Calculated properties

triclinic Tl₄Ta₂Se₁₁ [#2] / r2SCAN+rVV10 / formation energy: -0.56 eV/atom
orthorhombic ScZnSi [#62] / r2SCAN meta-GGA / states at the Fermi level: 0.56 per eV per atom